DFT-HSE06 gives interstitial oxygen near the interface of a HfO2/SiO2 stack on Si0.75Ge0.25(001) strained to the Si lattice (0.0 Å into the Si0.75Ge0.25 from interface 1, the upper (001) face of Si0.75Ge0.25 against SiO2, bonded to 2 Si at charge 0, bonded to 2 Si at charge -2) (remark: one site in one model; one charge is only metastable; its rebonding leaves an atom further out short of a bond; the defect moves or rebonds away from this site; not converged with the cell's size; this method missed its lab check) a (0/-1) charge transition level above the VBM of Si0.75Ge0.25 of 3.01 eV, an E_CBM(Si0.75Ge0.25) − ε(0/-1) of -2.10 eV, an ε(0/-1) − E_VBM, a-SiO2 of 7.23 eV, a thermodynamic transition level (0/-1), energy below the conduction band minimum of amorphous SiO2 of 0.24 eV, an ε(0/-1) − E_VBM, a-HfO2 of 6.47 eV and a thermodynamic transition level (0/-1), energy below the conduction band minimum of amorphous HfO2 of -0.91 eV.
DD-PBE0 on HSE06 geometries predicts that a pair made of As on the N site and Li on the Ga site (AsN–LiGa) in GaN (gallium mononitride) (charge -1, spin 1/2, about C3v symmetry, nucleus: N with 4 Ga at 1.94 to 1.96 Å, 3.46 Å from the atom with the most spin, mean of 3 alike) has an isotropic hyperfine parameter A_iso of ¹⁴N of 5.80 MHz, a dipolar hyperfine coupling T of ¹⁴N (A∥ = A_iso + 2T) of 1.77 MHz, a quadrupolar coupling constant C_Q for nitrogen-14 of 0.29 MHz and an integrated spin magnetization in the atom's Voronoi volume of 0.034 electrons.
HSE06 ΔSCF on r2SCAN+rVV10 geometries predicts that an F atom (in F3S; bonded to S; F-S 1.59 Å; one of 2 alike) of reacted SF4 (split into F3S (on O) and F (on Hf)) on hydroxylated monoclinic HfO2(-111) surface (2.3 terminal OH/nm², 2.3 bridging OH/nm²) (θ = 0.76 nm⁻²) (remark: not checked against measurements; other products may be lower) has a ΔBE F 1s vs. gaseous SF4 reference averaged over 4 F atoms bonded to S of -1.50 eV.
HSE06 on r2SCAN+rVV10 geometries gives Na-substituted m-phase ZrO2 (P21/c) with a Na cation fraction of 6.25% and a compensating O-vacancy fraction of 4.69% (zero external stress, random alloy modelled by one Zr30Na2O61 SQS) (remark: not checked against measurements) a ΔE_HOMO relative to the polar Pca2_1 phase, aligned at the anions of 0.02 eV and an anion-aligned conduction band edge, with the polar Pca21 phase's conduction band edge as zero of -0.03 eV.
B3LYP-D4/C-PCM gives hydrolytic cleavage of the indium–arsenic bond of the InAs model compound In(OH)2(H2O)-AsH2 by H3O⁺ in aqueous acid (6 additional explicit water molecules, 1 M etchant, hydrolysis) (remark: this method missed its lab check; the metal has fewer neighbors than in many solids, so may react far more easily than its film; the metal may hold too few waters; ωB97M-V's barriers on metals are below measured ones) a Gibbs free energy increase at 25 °C between the two points that define the ωB97M-V barrier of 91.8 kJ mol⁻¹.
r2SCAN on HSE06 geometries gives P on Si's site next to Ti on Hf's site in HfSiO4 (I41/amd) (charge -3, spin 1, about C1 symmetry, nucleus: O with 1 Si at 1.60 Å, 1 Ti at 2.10 Å and 1 Hf at 2.13 Å, 2.1 Å from the atom with the most spin) (remark: in a test radical the isotropic part was over 25% off the all-electron value) an isotropic part of the ¹⁷O hyperfine tensor of 2.61 MHz and an axial component of the ¹⁷O hyperfine tensor, (A∥ − A_iso)/2 of -0.04 MHz.
rev-vdW-DF2 predicts that the reaction Ti(N(CH3)2)2Cl2* + H* → Ti(N(CH3)2)2Cl* + HCl* on Si/Ti-terminated C54-TiSi2(131) (axes a < b < c) (remark: this method missed its lab check; a reactant or product has no intact minimum) has a barrier height from the separately adsorbed reactants of 1.57 eV.
rev-vdW-DF2//r2SCAN+rVV10 gives the reaction O-InMe2* + H → O-InMe* + CH4 (ligand's removal by a hydrogen atom; following O-H* + InMe3 → O-InMe2* + CH4; the grafted In is bonded to one O and one OH of the surface) on (101)-oriented alpha-cristobalite SiO2 with a silanol number of 4.9 OH/nm2 (all single silanols) (lateral cell size 1.63 nm²) (remark: not checked against measurements; a lower path may exist; an electron probably moves, or a bond changes, on adsorption; the surface has already gained unpaired spins) an energy barrier relative to the adsorbed reactants of 0.16 eV.
LAK on r2SCAN geometries predicts that an In atom (bonded to 6 O; 3.42 Å from the defect) at an O vacancy with one H 2.2 Å away (charge -1; as H on metal; the missing O was bonded to 2 Ga and 1 Zn; the metals nearest to the vacant site are Ga at 1.6 Å, Ga at 1.6 Å, Zn at 2.1 Å, Ga at 3.2 Å and Zn at 3.4 Å) in amorphous InGaZnO4 quenched at 3 K/ps (remark: such values missed their lab check, which had only other elements; a learned potential made the glass; metals trap two of the electrons, and in HSE06 such forms are almost never as stable as charge +1) has a ¹¹⁵In quadrupolar coupling constant C_Q of -106 MHz.
DFT-r2SCAN predicts that a Ga atom (bonded to 4 O; 2.93 Å from the defect) at an O vacancy (charge +2; the missing O was bonded to 2 Ga and 1 Zn; nearest metals Zn at 2.8 Å, Ga at 2.9 Å, Ga at 3.0 Å, Zn at 3.0 Å and Ga at 3.3 Å) in amorphous Ga-Zn oxide (Ga:Zn = 1:2) (remark: such values missed their lab check; a learned potential made the glass; includes a lasting rearrangement of the glass) has a ⁷¹Ga quadrupole coupling C_Q (eQV_zz/h) of 25.0 MHz and a quadrupolar asymmetry of 0.50.
B2GP-PLYP-D3(BJ)//ωB97X-D3(BJ) gives the gas-phase dissociative electron attachment e⁻ + Ni(OH)(iPr-amd) → Ni(OH)⁻ + iPr-amd (iPr-amd: N,N'-diisopropylacetamidinato) (remark: not checked against measurements; a ground state's spin is unsure) a minimum energy thermochemically required for the reaction at 0 K of 3.14 eV.
HSE06 on r2SCAN geometries gives a Ga atom (bonded to 4 O at 1.83 to 1.87 Å) (the 3rd highest in coupling of 3 such) in amorphous Ga-Zn mixed oxide with a molar Ga-to-Zn ratio of 2:1 (melt-quench model no. 4, without defects) (remark: such values missed their lab check; a learned potential made the glass) a ⁷¹Ga quadrupole coupling C_Q (eQV_zz/h) of -11.3 MHz.